Calculated properties

Within PBEsol, the (001) facet of fcc Co (5.2 Å film) is found to have a net magnetization of 1.78 Bohr magnetons per atom.
Within LDA, the (010) facet of monoclinic FeCo2Pt [C2/m, monoclinic] (6.4 Å film) is found to have a net magnetization of 1.63 Bohr magnetons per atom.
Within LDA, the (110) facet of tetragonal Al2MnCu [P4/mmm, tetragonal] (7.9 Å film) is found to have a net magnetization of 0.68 Bohr magnetons per atom.
Within LDA, the (111) facet of α-Fe (8.9 Å film) is found to have a net magnetization of 2.14 Bohr magnetons per atom.
VNbC2 [P-6m2] was studied in PBE, where its net magnetization equals 0.15 Bohr magnetons per atom.
The (11-20) facet of hexagonal MnTe (4.2 Å film) was studied in LDA (remark: not the ground state), where its net magnetization equals 2.20 Bohr magnetons per atom.
Within r2SCAN, FeCo2Ni [R3m] is found to have a net magnetization of 1.80 Bohr magnetons per atom.
A 2D sheet of rhombohedral NiBr2 [R-3m, rhombohedral] (2 layers) was studied in HSE03, where its net magnetization equals 0.67 Bohr magnetons per atom.